First-principles data

According to r2SCAN meta-GGA, Nb2O5 in P212121 has a n$_{a}$ of 2.163, a n$_{b}$ of 2.051 and a refractive index n$_{c}$ (E ∥ c) of 2.182. In the lab, Nb2O5 (B, C2/c) shows a refractive index of 2.64 (at 632.8 nm). According to r2SCAN+rVV10 and r2SCAN, ZnCaBaP$_{2}$ in Cmc2$_{1}$, orthorhombic has a frequency of the most intense Raman mode of 295 1/cm, a percentage of the total Raman spectral area in the strongest line of 12, a scattering efficiency of the strongest Raman line of 570 ×10⁻⁹ per cm per sr, a Raman efficiency summed over all modes of 4700 ×10⁻⁹ per cm per sr and a ⟨ε$_{∞}$⟩ of 8.85. At the r2SCAN meta-GGA level, Ti3Si2 in P4/mbm shows an energy below which phonons contribute half of the electrical resistivity at 77 K of 22 meV. At the r2SCAN meta-GGA level, ScYO$_{2}$S in P4mm, tetragonal (T = 300 K) shows a κ$_{L}$ of 14 W/(m·K), a lattice thermal conductivity κ$_{l}$ in the absence of isotopic disorder of 14 W/(m·K), a lattice contribution to the thermal conductivity with 100 nm grains of 8.6 W/(m·K), a lattice thermal diffusivity of 7.3 mm²/s, a C$_{V}$ per unit volume of 1.98 MJ/(m³ K) and a heat-capacity-weighted anharmonic linewidth-to-frequency ratio in percent of 1.3.